Computed values

amorphous InGaZnO4, Ga atom (with a share of the trapped electrons; neighbours O at 1.89, 1.90 and 1.95 Å; nearest metal Zn at 2.50 Å; 1.47 Å from the defect) at an O vacancy (charge 0; the missing O was bonded to 1 Ga and 2 Zn; nearest metals Ga at 1.5 Å, Zn at 1.5 Å, Zn at 2.2 Å, Ga at 3.2 Å and Ga at 3.6 Å); r2SCAN meta-GGA (remark: such values missed their lab check; a learned potential made the glass); quadrupole coupling C_Q of ⁷¹Ga -18.7 MHz; field-gradient asymmetry η 0.46
amorphous In-Ga-Zn-O (In:Ga:Zn = 5:1:3), Ga atom (bonded to 4 O at 1.81 to 1.92 Å), non-defective cell, melt-quench realization 3; LAK on r2SCAN geometries (remark: such values missed their lab check; a learned potential made the glass); quadrupole coupling C_Q of ⁷¹Ga 17.2 MHz
amorphous ternary oxide containing gallium and zinc in a mole ratio of 1 to 2, Ga atom (bonded to 4 O; 3.76 Å from the defect) at an O vacancy holding one H (charge -1; as H on metal; the missing O was bonded to 2 Ga and 1 Zn; nearest metals Ga at 1.6 Å, Ga at 1.7 Å, Zn at 2.1 Å, Zn at 2.6 Å and Zn at 3.5 Å); LAK on r2SCAN geometries (remark: such values missed their lab check; a learned potential made the glass; metals trap two of the electrons, and in HSE06 such forms are almost never as stable as charge +1; the sign means little, as η is near 1); quadrupole coupling C_Q of ⁷¹Ga 16.6 MHz
amorphous ternary oxide containing indium and gallium in a mole ratio of 1 to 2, Ga atom (bonded to 4 O; to 5 O without the defect; 2.27 Å from the defect) at an O vacancy (charge 0; the missing O was bonded to 1 In and 3 Ga; nearest metals In at 1.8 Å, Ga at 1.9 Å, Ga at 2.3 Å, Ga at 2.3 Å and Ga at 3.2 Å); r2SCAN meta-GGA (remark: such values missed their lab check; a learned potential made the glass); quadrupole coupling C_Q of ⁷¹Ga -17.8 MHz; field-gradient asymmetry η 0.24